compound & space group & case & theory & remark & result \\
\hline
hexagonal As4KN3O6 & P6/mmm & - & HSE06+D3(BJ) & doubtful: it includes the strain energy of another functional's geometry & formation energy -0.95 eV atom⁻¹ \\
monoclinic Br4IIn5 & C2/m & +2.4% shear strain between [001] and [010] & DFT-r2SCAN & - & strain energy Es 0.759 meV atom⁻¹; stress in shear 0.271 GPa \\